r2SCAN run on an O vacancy in a stack of monoclinic HfO2(010) between TiN(001) electrodes, 4.4 Å from the electrode's outer plane at interface 2, in the monoclinic HfO2, at a site bonded to 4 Hf, 9.4×10¹³ per cm² (remark: one site in one model; not checked against measurements) finished: formation energy at the electrode's Fermi level (against O2 molecules) = 6.26 eV, scavenging energy to move this site's O into the electrode (negative if favourable) (on an inner site of the electrode's N, which is pushed towards the interface or into it) = 6.35 eV, scavenging energy to move this site's O into the electrode (negative if favourable) (in a vacancy of N that the electrode already has) = 1.69 eV, energy to move this site's O to the nearer interface (negative if favourable) = 0.38 eV
HSE06 run on V_O in TiN(001)/a-ZrO2/TiN(001) with 5.2 additional O/nm², in a-ZrO2, 7.8 Å from the outermost atomic plane of the electrode at interface 1, coordinated by 3 Zr, 8.6×10¹³ cm⁻² (remark: one site in one model; the defect moves or rebonds away from this site; includes another atom's leaving its site; includes a wider rearrangement of the stack; a lone defect's would differ; not checked against measurements) finished: formation energy at the electrode's Fermi level (against O2 molecules) = 2.49 eV, scavenging energy to move this site's O into the electrode (negative if favourable) (on an inner site of the electrode's N, which is pushed towards the interface or into it) = 2.32 eV, scavenging energy to move this site's O into the electrode (negative if favourable) (in a vacancy of N that the electrode already has) = -1.85 eV, energy to move this site's O to the nearer interface (negative if favourable) = 1.37 eV